Calculated properties

Task: estimate the r²SCAN+D3(BJ) result for a neutral vacant N site (next to 1 Ga and 3 In) in AlGaIn4N6 [P3] (36-atom supercell, referenced to the pure elements) (remark: doubtful: it includes the strain energy of another functional's geometry).
Answer: formation energy 2.1 eV

Q: What does HSE06 give for a neutral Mg-on-Ba antisite in Ba2Mg3Al [R-3m] (24-atom cell, from the pure elements) (remark: doubtful: it includes the strain energy of another functional's geometry)?
A: The formation energy is 0.8 eV.

Q: What does r²SCAN+SOC give for a neutral vacant Hf site (next to 6 Hf, 2 Ir and 6 Zn) in Zn3IrHf4 [Pmmm] (32-atom supercell, referenced to the pure elements) (remark: doubtful: it includes the strain energy of another functional's geometry)?
A: The formation energy is 1.5 eV.

Q: What does HSE06 give for a neutral vacant Sn site in SnScO2 [R-3m] (28-atom supercell, referenced to the pure elements) (remark: doubtful: it includes the strain energy of another functional's geometry)?
A: The formation energy is 0.7 eV.

Q: What does PBEsol give for a neutral vacant O site (site 2 of 2) in Bi2NiO6 [Pnnm] (36-atom supercell, referenced to the pure elements)?
A: The formation energy is 0.6 eV.

Q: What does PBEsol give for a neutral Au-on-In antisite defect (13-fold site) in In2Ag3AuNi6 [P3m1] (36-atom supercell, referenced to the pure elements)?
A: The formation energy is 0.4 eV.

Q: What does vdW-DF give for a neutral vacant Rh site (site 3 of 3) in Al6PtRh5 [Cmmm] (36-atom supercell, referenced to the pure elements) (remark: doubtful: it includes the strain energy of another functional's geometry)?
A: The formation energy is 1.4 eV.

Task: estimate the PBEsol result for the neutral K self-interstitial in PbLi2K2O4 [C2/m] (27-atom supercell, referenced to the pure elements).
Answer: formation energy 1.6 eV

Task: estimate the PBEsol result for a neutral Hg-on-Mn antisite defect in MnHgO3 [R-3] (40-atom supercell, referenced to the pure elements) (remark: doubtful).
Answer: formation energy 6.1 eV

Task: estimate the r2SCAN result for a neutral vacant Ti site in Ti2ZrN3 [I4/mmm] (30-atom supercell, referenced to the pure elements).
Answer: formation energy 2.4 eV

Q: What does r²SCAN-L give for a neutral Al-on-Cu antisite defect in Al3Cu2RhHf3 [P31m] (54-atom supercell, referenced to the pure elements) (remark: doubtful: it includes the strain energy of another functional's geometry)?
A: The formation energy is -0.4 eV.

Q: What does r2SCAN give for a neutral vacant As site (site 1 of 2) in Hg4CdAs2I4 [P21] (44-atom supercell, referenced to the pure elements) (remark: doubtful: it includes the strain energy of another functional's geometry)?
A: The formation energy is 1.9 eV.

Q: What does PBEsol give for a neutral vacant Sb site (site 2 of 2) in a sheet of Sb2S3 (30-atom cell, S-rich growth conditions)?
A: The formation energy is 1.6 eV.

Task: estimate the r²SCAN+SOC result for a neutral vacant Ga site in AlGa2LaMg [I-4m2] (25-atom supercell, referenced to the pure elements) (remark: doubtful: it includes the strain energy of another functional's geometry).
Answer: formation energy 1.1 eV

Task: estimate the SevenNet-0 (machine-learned potential) result for a neutral vacant N site (next to 3 In, 2 Sc and 1 Y) in In3Sc2YN6 [Cm] (24-atom supercell, referenced to the pure elements).
Answer: formation energy 2.2 eV

Task: estimate the LDA result for a neutral In interstitial in InGaSSe [C2/m] (24-atom cell, from the pure elements) (remark: doubtful: it includes the strain energy of another functional's geometry).
Answer: formation energy 1.6 eV